Simulation summary

crystal, symmetry, system, functional, radial distance R of the 3 nearest Si atoms from Ni [Å], nickel–silicon separation for the 4th to 6th closest neighbouring silicon atoms [Å]
diamond cubic Si, Fd-3m, "interstitial Ni, neutral", DFT-HSE06, 2.29, 2.34